| Compound | Case | Method | Smallest bond length between C of the adsorbate and Co of the surface [Å] | Smallest bond length between C of the adsorbate and Al of the surface [Å] | Intramolecular C–H bond length of the adsorbed species [Å] |
|---|---|---|---|---|---|
| CH adsorbed on Al/Co-terminated CoAl(110) precovered with 4.4 CO per nm² | 0.91 nm² cell | rev-vdW-DF2 | 1.83 | 2.34 | 1.10 |